RPBE//r²SCAN+rVV10 gives the reaction SnCl4(g) + H* → SnCl3* + HCl(g) (exchange with a surface group; the two bonds swap partners) at a surface Si atom on H/Si(110) (surface cell area 1.25 nm²) (remark: not checked against measurements) a ΔE$_{ads}$ before reaction (negative if bound) of 0.19 eV, an energy of the separated products relative to the separated reactants of 0.40 eV, an energy change from separated reactants to products still adsorbed on the surface of 0.42 eV and a desorption energy of the volatile product of -0.03 eV. r²SCAN+rVV10 gives an isolated slab with 6 metal-atom layers built from bulk ferroelectric Pca21 ZrO$_{2}$ in the (101) orientation (polar along c, both faces bare) (remark: not checked against measurements; it may have no barrier to the lower form; only metastable) a polar displacement at the film center normalized to the bulk value (along the bulk polar direction) of 51 %, a mid-film cation–anion polar displacement (in-plane magnitude) of 0.145 Å and a polar shift of the cation sublattice against the anion sublattice at the slab center, toward the positive face of 0.068 Å. HSE06 + Boltzmann transport with a constant mean free path predicts that cubic Au1 Li2 Sn1 (F-43m) (crystal structure from r2SCAN) (remark: the same calculation in r2SCAN missed its lab check) has a n$_{H}$(295 K) from the magnitude of the mean Hall coefficient of 2.70 ×10²² cm⁻³ and a 295 K Hall mobility per nm of MFP of 1.93 cm²/(V s). CCSD(T)//ωB97X-D3(BJ) gives dissociative electron ionisation of an isolated ZnCl(NSi$_{2}$H$_{6}$) molecule into ZnCl⁺, neutral NSi$_{2}$H$_{6}$ and 2 outgoing electrons (remark: not checked against measurements) a thermochemical threshold at 0 K of 13.01 eV. harmonic transition-state theory on RPBE//rev-vdW-DF2 predicts that the reaction Ru(EtCp)(dmpd)* → Ru(dmpd)* + (EtCp)* on Ru(0001) precovered with 3.8 NH per nm² (1.59 nm² cell, dmpd: 2,4-dimethylpentadienyl) (remark: any barrier to entering the layer is left out; the saddle is mainly another motion than the bond's breaking; may be too fast, as any rise to the separated fragments isn't counted) has a log10(s$_{r}$) at 300 °C, with s$_{r}$ the reactive sticking coefficient without blocking by the layer of -26.0. RPBE//rev-vdW-DF2 predicts that the reaction AlH(Me-amd)* → Al(Me-amd)* + H* on Al/Co-terminated CoAl(110) (Me-amd: N,N'-dimethylacetamidinate) (remark: this method puts whole depositions too far uphill) has a reaction energy relative to isolated adsorbed species, without coadsorbate interactions of -0.07 eV. r²SCAN+rVV10 predicts that bis(ethylcyclopentadienyl)ruthenium adsorbed on a full inhibitor layer of butanethiol (bound by BuSH + OH* → C4H9S* + H2O; 2.7 per nm²), less one molecule per cell, on amorphous TiO2 with 4.1 OH per nm² (1.46 nm² cell) (remark: one patch of a glass that a learned potential made) has a shortest hydrogen–titanium distance, from the molecule to the surface of 2.99 Å, a vertical position of the precursor's Ru atom relative to the topmost non-hydrogen atom of the unperturbed layer, positive above of 1.4 Å and an adsorbate net charge from Bader analysis of 0.01 e. ωB97M-V//r²SCAN+rVV10 gives (benzene)(1,3-cyclohexadiene)ruthenium adsorbed on a full inhibitor layer of bis(dimethylamino)dimethylsilane (bound by SiMe2(NMe2)2 + H* → SiC4H12N* + C2H7N; 2.1 per nm²), less one molecule per cell, on a-SiO$_{2}$ with a surface OH coverage of 4.1 per nm² (1.45 nm² surface unit cell) (remark: not checked against measurements; one patch of a glass that a learned potential made; the reference layer relaxed to a lower form; the slab has a lower form) a molecular E$_{ads}$, negative for exothermic adsorption of -0.94 eV. r²SCAN predicts that diamond (Fd-3m) with 1.56% of the C atoms replaced by N (2.8×10²¹ cm⁻³) (without spin-orbit coupling, r2SCAN cell size and shape kept as before doping, periodically spaced neutral dopants, local point group 3m) (remark: not checked against measurements) has a shift of the valence band maximum on doping, referenced to the host atomic cores of -0.033 eV, a Bloch spectral weight of the VB edge of 96 %, a N contribution to the valence band maximum of 3.7 %, an E$_{v}$(minority spin) − E$_{v}$(majority spin) of 0.038 eV, a doping-induced conduction band edge shift (aligned at the host cores) of -0.089 eV and a spectral weight retained by the conduction band edge of 81 %. ωB97X-D3(BJ) gives gaseous Ru(Me-amd)(CO)2⁻ (singlet, anion of: dicarbonyl(N,N'-dimethylacetamidinato)ruthenium) a Hirshfeld charge on Ru of 0.09 e, a Hirshfeld charge on the N,N'-dimethylacetamidinato ligand of -0.41 e and a stockholder (Hirshfeld) charge on each carbon monoxide ligand of -0.34 e. r²SCAN-D4//ωB97X-D3(BJ) gives dissociative electron attachment to gas-phase SO$_{2}$Cl yielding SO$_{2}$⁻ + Cl (remark: not checked against measurements) a thermochemical threshold at 0 K of -0.41 eV. HSE06 gives an antimony substitutional on nitrogen in beta-trisilicon tetranitride (P6$_{3}$/m) (N site surrounded by 3 Si atoms averaging 1.74 Å away, m$_{tot}$(q = -1) = 1 μB, m$_{tot}$(q = -2) = 0 μB, q = -2 not in its ground-state configuration) (remark: it has rearranged away from the named sites; one charge is never the lowest (negative U); such values missed their lab check) a lattice relaxation energy in charge state -1, starting from the relaxed structure of charge state -2 of 1.60 eV, a mean number of phonons emitted (Huang–Rhys factor) on relaxing in charge state -1 from the charge -2 geometry of 29, a 1D effective phonon energy ħΩ, charge -1, -1/-2 CCD of 51 meV, a lattice relaxation energy in charge state -2, starting from the relaxed structure of charge state -1 of 1.40 eV, a mean number of phonons emitted (Huang–Rhys factor) on relaxing in charge state -2 from the charge -1 geometry of 22 and a 1D effective phonon energy ħΩ, charge -2, -1/-2 CCD of 59 meV. transition-state theory on optB88-vdW//r²SCAN+rVV10 (no better than guessing on published processes) predicts that the initial uptake of tricarbonyl(2,3-dimethylbutadiene)ruthenium after the inhibitor butanal (100 Pa; a full layer wherever it stays) on bare Ru(0001) against SiOCH (modelled by methylated amorphous SiO$_{2}$ with 2.8 Si-CH$_{3}$ and 1.4 OH per nm²) (P$_{prec}$ = 10 Pa) (remark: r2SCAN+rVV10 missed its lab check on sticking probabilities; first steps on ideal surfaces, not a film's selectivity; one patch of a glass that a learned potential made; the limits are for a further step that takes 1 s or no time; the slab may have a lower form; this approach missed its lab check on selectivity; uptake on Ru(0001) may be too high; uptake on SiOCH may be too low) has a lower limit of the common logarithm of the Ru(0001)-to-SiOCH uptake-rate ratio at 250 °C of -2.8, a lower limit of the common logarithm of the Ru(0001)-to-SiOCH uptake-rate ratio at 350 °C of -3.6, a maximum log10 ratio of uptake rates, Ru(0001) over SiOCH, at 250 °C (upper bound) of -0.9 and a maximum log10 ratio of uptake rates, Ru(0001) over SiOCH, at 350 °C (upper bound) of 0.2. harmonic transition-state theory on RPBE//rev-vdW-DF2 gives the reaction Rh(CO)2* → Rh(CO)* + CO* on Rh(211) a log10(k$_{f}$/s⁻¹) at 200 °C of 10.3, a log10(k$_{f}$/s⁻¹) at 300 °C of 10.7, a log10(k$_{f}$/s⁻¹) at 400 °C of 11.0 and a log10 k$_{b}$ (s⁻¹ per site, unit coverages) at 300 °C of 8.8. r²SCAN+rVV10 gives the reaction O-[C3H9Si]* + AlMe2(OiPr) → O-AlMe(OiPr)* + [C3H9Si]Me (AlMe2(OiPr) = isopropoxodimethylaluminium) at a full inhibitor layer of (dimethylamino)trimethylsilane (bound by SiMe3(NMe2) + H* → SiC3H9* + C2H7N; 2.7 per nm²), less one molecule per cell, on a-Al$_{2}$O$_{3}$ with a surface OH coverage of 7.2 per nm² (1.11 nm² surface unit cell) (remark: one patch of a glass that a learned potential made; the slab has a lower form) a Bader charge of the reacting O atom at the transition state of -1.72 e, a Bader charge of the reacting Si atom at the transition state of 2.94 e, a Bader charge of the reacting Al atom at the transition state of 2.50 e and a Bader charge of the reacting C atom at the transition state of -0.79 e. HSE06 (partly with r²SCAN force constants) + T-matrix and Boltzmann transport gives a manganese substitutional on magnesium in rock-salt magnesium monoxide (charge state +2, 3 unpaired electrons, free-carrier scattering neglected, defect concentration 1 × 10²⁰ cm⁻³, T = 300 K, RTA) (remark: the same calculation in r2SCAN missed its lab check on dopants that give free carriers; the defect's scattering is probably a little low; leaves out scattering by the defect's spin or reorientation) a phonon frequency f_50 at 50% of the accumulated κ$_{ph}$ of 5.6 THz and a MFP below which phonons contribute 50% of the lattice thermal conductivity of 38 nm.